We ran r2SCAN on orthorhombic Er3AsS2 [Immm, no. 71] and found that its formation energy from the elements is -2.12 eV atom⁻¹.